Simulation summary

monoclinic Cd6TeS4Se [Cm, no. 8] by DFT-PBEsol => lowest zone-centre optic mode frequency (negative when imaginary) 36.49 cm⁻¹